C_i at the Σ5 (210)[001] STGB in fcc Cu (C at one atom per 0.14 nm² of GB, loading along the GB normal at 0 K, no Poisson relaxation, 30-site bicrystal cell, narrowest dimension 3.6 Å, GB separation 12 Å, strain from clean bicrystal length L0, σ > 0 in tension) was studied in DFT-r2SCAN, where its normal component of stress at 18% extension equals 20.1 GPa, its normal component of stress at 19.5% extension equals 20.7 GPa, its normal component of stress at 20.25% extension equals 16.2 GPa and its normal component of stress at 21% extension equals 15.3 GPa.